{"formula": "H-terminated Si(111) (one H per surface Si atom)", "case": "reaction Si-H* + SiCl4 → Si-SiCl3* + HCl (ligand exchange on a hydrogen-ended surface), simulation box cross-sectional area: 1.15 nm2", "xc": "r2SCAN+rVV10", "remark": "its k-points omit Γ, so the gap may be too wide", "lowest unoccupied level of the slab (after the step, with any gaseous product gone, relative to vacuum) [eV]": -3.94}
{"formula": "hcp Ru", "sg": "P63/mmc", "case": "S on Ru's site", "xc": "RPBE", "remark": "the same calculation in PBEsol missed its lab check", "lowest principal value of the elastic dipole (positive if it expands the crystal) [eV]": 1.9, "middle principal value of the elastic dipole (positive if it expands the crystal) [eV]": 1.9, "highest principal value of the elastic dipole (positive if it expands the crystal) [eV]": 6.9}
{"formula": "sublimation 1/2 Hf2(C6H15NSi)2(NMe2)4(s) → HfC10H27N3Si(g) (C6H15NSi has SMILES CC(C)(C)[Si](C)(C)[N-2])", "case": "molecular crystal, SG P21/c, 2 f.u./primitive cell", "xc": "rev-vdW-DF2", "remark": "this method missed its lab check on differences between like compounds; this functional's sublimation energies depend on the pseudopotentials", "static sublimation energy (no vibrations) [kJ/mol]": 345.4, "sublimation enthalpy at 298 K (estimated as the static energy minus 2RT) [kJ/mol]": 340.5}
{"formula": "amorphous In-Ga-Zn oxide (In:Ga:Zn = 1:3:2)", "case": "O atom (neighbours Ga at 1.81 Å (which has 4 O), Zn at 1.93 Å (4 O), In at 2.09 Å (5 O)), defect-free, quenched sample 4, 1 eV broadening, energy scale calibrated to ZnO's measured peak", "xc": "r2SCAN with half a core hole", "remark": "such values missed their lab check; a learned potential made the glass", "onset of the O K-edge absorption (where the cross-section reaches 0.25 Mb) [eV]": 532.06, "centroid of the O K-edge absorption (over 528 to 548 eV) [eV]": 539.17, "peak energy of the O K-edge absorption (1st of 3 peaks) [eV]": 537.0, "peak energy of the O K-edge absorption (2nd of 3 peaks) [eV]": 541.7, "peak energy of the O K-edge absorption (3rd of 3 peaks) [eV]": 546.7}
{"formula": "isolated neutral P–Lu atom pair", "case": "spin treatment: unrestricted, state: lowest found", "xc": "scalar-relativistic r2SCAN", "net number of unpaired spins (0.25 Å apart)": 2, "net number of unpaired spins (0.3 Å apart)": 2, "net number of unpaired spins (0.35 Å apart)": 2, "net number of unpaired spins (0.4 Å apart)": 2, "net number of unpaired spins (0.45 Å apart)": 2, "net number of unpaired spins (0.5 Å apart)": 2}
{"formula": "one Ca atom on an ideal, vacancy-free InSe ML membrane (freestanding)", "xc": "rev-vdW-DF2 on r2SCAN+rVV10 geometries", "remark": "the same calculation in r2SCAN+rVV10 missed its lab check; may not be converged", "energy relative to the free atom (at the transition state for passing through) [eV]": -0.86}
{"formula": "interstitial N at the metastable form of the coincidence interface of tetragonal MoSi2(110) with O-terminated α-quartz SiO2(0001)", "case": "1.59 nm² of interface per solute atom, surface cell ratio 9:7, relative rotation 19°, residual SiO₂ strain 4.4% / 4%", "xc": "RPBE", "remark": "not checked against measurements; an idealized interface, with no sites tried inside the SiO2; the partner has distorted; the clean interface may be only metastable", "segregation energy from an interstitial site in bulk MoSi2 (negative if bound) (most stable site) [eV]": -3.90}
{"formula": "C₂H₂(ads) → 2 CH(ads) on Al₃Ti(110) with Al termination", "xc": "RPBE//rev-vdW-DF2", "remark": "not checked against measurements", "reaction energy (each species adsorbed separately) [eV]": 0.27}
{"formula": "the reaction CpH* → (Cp)* + H* on Ni/Si-terminated NiSi(010) (axes b < a < c)", "xc": "harmonic transition-state theory on optB88-vdW//rev-vdW-DF2", "remark": "the same calculation in rev-vdW-DF2 missed its lab check on barriers", "log10 of the forward rate constant in s⁻¹ (200 °C)": 4.9, "log10 of the forward rate constant in s⁻¹ (300 °C)": 6.4, "log10 of the forward rate constant in s⁻¹ (400 °C)": 7.5, "log10 of the backward rate constant in s⁻¹ (300 °C, per site at unit coverages)": 6.0, "log10 of the reaction probability per collision from the gas (300 °C)": 0.0}
{"formula": "wurtzite GaN", "sg": "P63mc", "case": "Pb on Ga's site, net spin 1 μB at charge 0 and 0 μB at charge -1", "xc": "r2SCAN", "remark": "one charge would lose its carrier to a band", "mass-weighted displacement ΔQ between the charge states (0/-1) [amu^½ Å]": 1.40, "largest displacement of an atom between the charge states (0/-1) [Å]": 0.19}
{"formula": "amorphous WO3 with 4.1 OH per nm² (a model of tungsten's native oxide)", "case": "inhibitor layer of ethanol (bound by EtOH + OH* → C2H5O* + H2O), 1.46 nm² cell", "xc": "HSE06-D3(BJ)//r2SCAN+rVV10", "remark": "r2SCAN+rVV10 missed its lab check on layers' densities and losses; another form might fill its gaps; one patch of a glass that a learned potential made; this layer may not form", "reaction energy per added molecule (from 2.7 to 3.4 per nm²) [eV]": 0.01, "reaction energy per added molecule (from 3.4 to 4.1 per nm²) [eV]": 0.37}
{"formula": "AlN", "sg": "P6₃mc, no. 186", "case": "ordered alloy formed by replacing 1 out of every 8 N atoms with As, wurtzite, charge-neutral Al₈N₇As supercell, space group P3m1", "xc": "RPBE", "mean lattice constant a (of the host's cell) [Å]": 3.264, "mean lattice constant c (of the host's cell) [Å]": 5.219}
{"formula": "(213) twin boundary in θ-CuAl2", "xc": "RPBE", "remark": "not checked against measurements; sensitive to the k-points; may depend on the cell's size", "grain boundary energy [J/m²]": 0.312}
{"formula": "gas-phase dissociative electron attachment e⁻ + RhCp(C2Me2) → Rh(C2Me2)⁻ + Cp", "case": "C2Me2: 2-butyne", "xc": "ωB97M-V//ωB97X-D3(BJ)", "remark": "not checked against measurements", "thermochemical threshold energy at 0 K [eV]": 3.38}
{"formula": "aqueous oxidation of the Ge-Ge bond of GeH3-GeH3 (a cluster model of germanium) by H2O2", "case": "one-step oxidation, [etchant] = 1 M, 3 extra explicit H2O", "xc": "ωB97M-V/SMD//B3LYP-D4", "remark": "this method missed its lab check; B3LYP-D4 and ωB97M-V disagree, so the saddle may be misplaced; probably too high, as this functional overestimates saddles with a long O-O bond; ωB97M-V's barriers for Ge and SiGe are far above those from measured etch rates", "Gibbs energy barrier at 25 °C (largest rise from the reactants or any minimum reached first) [kJ/mol]": 183.1, "log10 of the Eyring rate per bond in s⁻¹ (25 °C, 1 mol/L of etchant)": -19.3, "log10 of the second-order Eyring rate constant per bond in L mol⁻¹ s⁻¹ (25 °C, dilute limit)": -19.3}
{"formula": "unterminated amorphous InGaZnO₄", "case": "reaction HfCl3* → HfCl2* + Cl* (further dissociation; following HfCl4 → HfCl3* + Cl*; the grafted Hf is bonded to three O of the surface), simulation box cross-sectional area: 1.16 nm2", "xc": "transition-state theory on HSE06-D3(BJ)//r2SCAN+rVV10", "remark": "not checked against measurements; one patch of a glass that a learned potential made; other bonds change too", "log10 of the rate constant of crossing the barrier in s⁻¹ (100 °C)": 8.2, "log10 of the rate constant of crossing the barrier in s⁻¹ (200 °C)": 8.9, "log10 of the rate constant of crossing the barrier in s⁻¹ (300 °C)": 9.4, "log10 of the rate constant of crossing the barrier in s⁻¹ (400 °C)": 9.8}
{"formula": "interstitial O in amorphous In2O3", "case": "at a site where it rests at charge 0 as a peroxide ion, with O bonded to In at 2.23 Å, In at 2.31 Å, In at 2.49 Å, and O bonded to In at 2.16 Å, In at 2.43 Å", "xc": "DD-PBE0", "remark": "a learned potential made the glass; not checked against measurements, and a related check on crystals missed; one site in one model", "transition level below conduction band (0/-2) [eV]": 0.70, "transition level above valence band (0/-2) [eV]": 1.85}
{"formula": "clean tungsten (110) surface", "case": "(cyclopentadienyl)tris(dimethylamido)hafnium adsorbed on a full inhibitor layer of (dimethylamino)trimethylsilane (bound by SiMe3(NMe2) → SiC5H14N* + ½ H2; 2.0 per nm²), less one molecule per cell,, 1.48 nm² of surface per supercell", "xc": "transition-state theory on optB88-vdW//r2SCAN+rVV10", "remark": "not checked against measurements; with estimated vibrations", "Arrhenius activation energy of molecular desorption (250 °C) [eV]": 1.97, "log10 of the rate constant of molecular desorption in s⁻¹ (150 °C)": 0.5, "log10 of the rate constant of molecular desorption in s⁻¹ (250 °C)": 5.0, "log10 of the rate constant of molecular desorption in s⁻¹ (350 °C)": 8.0}
{"formula": "4H-SiC", "sg": "P6₃mc, no. 186", "case": "boron replacing carbon (B_C), 4H polytype, charge +1, spin 1, on the quasi-cubic site of C, about Cs symmetry, nucleus: C with 4 Si at 1.89 to 1.90 Å, 3.08 Å from the atom with the most spin, mean of 2 alike", "xc": "DD-PBE0 on HSE06 geometries", "remark": "the ground state is unsure", "isotropic ¹³C hyperfine coupling a [MHz]": 5.55, "axial ¹³C hyperfine coupling b (A∥ = a + 2b) [MHz]": 4.91, "net spin on the atom (in its Voronoi cell) [electrons]": 0.103}
{"formula": "MoSi2-type Ti2Zn", "sg": "I4/mmm", "xc": "r2SCAN + Boltzmann transport with electron-phonon scattering", "remark": "this method missed its lab check on Hall coefficients for a constant mean free path", "ordinary weak-field Hall coefficient at 295 K (negative if electron-like) (field along a) [×10⁻¹⁰ m³/C]": -1.47, "ordinary weak-field Hall coefficient at 295 K (negative if electron-like) (field along c) [×10⁻¹⁰ m³/C]": -0.502, "ordinary weak-field Hall coefficient at 295 K (negative if electron-like) (averaged over directions) [×10⁻¹⁰ m³/C]": -1.15, "phonon-limited Hall mobility at 295 K (from the means over directions) [cm²/(V s)]": 2.3}
{"formula": "amorphous In-Ga oxide (In:Ga = 1:1)", "case": "Ga atom (bonded to 4 O at 1.83 to 1.88 Å), defect-free, quenched sample 2", "xc": "LAK on r2SCAN geometries", "remark": "such values missed their lab check; a learned potential made the glass", "quadrupole coupling C_Q of ⁷¹Ga [MHz]": 14.1}
{"formula": "gaseous Sb(NH2)2", "case": "name: diamidoantimony", "xc": "ωB97M-V without VV10//ωB97X-D3(BJ)", "dipole moment [D]": 0.40}
{"formula": "amorphous Si₃N₄ with NH₂ and NH surface densities of 4.3 and 4.3 nm⁻², respectively", "case": "surface N atom (bonded to H, N and Si; donating an H bond to N; 1.6 Å below the adsorbate-free surface's top heavy atom) beside reacted F2 (split into 2 × F (on Si)), adsorption density 0.86 nm⁻²", "xc": "r2SCAN on r2SCAN+rVV10 geometries", "remark": "one small patch, and a learned potential made the glass; the surface is metastable, as it has a lower form; other products may be lower", "Bader charge of N (ground state) [e]": -1.24, "Bader charge of N (with the core hole, counting its charge) [e]": -1.10}
{"formula": "cubic BAs", "sg": "F-43m", "case": "Cr on B's site, neutral, 3 unpaired electrons, 1e20 defects/cm³", "xc": "r2SCAN + T-matrix and Boltzmann transport", "remark": "this method missed its lab check; leaves out scattering by the defect's spin or reorientation; rough, as an atom is too loosely held to be harmonic", "mean phonon-defect scattering rate from the mass change alone (1.5 THz) [ns⁻¹]": 0.074, "mean phonon-defect scattering rate from the mass change alone (2 THz) [ns⁻¹]": 0.26, "mean phonon-defect scattering rate from the mass change alone (3 THz) [ns⁻¹]": 1.9, "mean phonon-defect scattering rate from the mass change alone (4 THz) [ns⁻¹]": 13, "mean phonon-defect scattering rate from the mass change alone (6 THz) [ns⁻¹]": 14, "mean phonon-defect scattering rate from the mass change alone (8 THz) [ns⁻¹]": 5.9}